First-principles data

Within the learned potential PET-MAD, at its own relaxed structure and not DFT's, AlIrBa (No. 129) is found to have a V_atom (MLIP) of 25.05 A^3/atom, a formation energy calculated with a machine-learned force field (MLFF) of -0.622 eV/atom and an energy relative to competing phases (MLIP) of 75 meV/atom.